Calculated properties

monoclinic InGaO3 [C2/m]; DFT (LDA) (remark: doubtful: it includes the strain energy of another functional's geometry); enthalpy of formation -2.0 eV per atom
Co3Tc [Pm-3m]; DFT-PBE; total magnetic moment per atom 0.4 μB per atom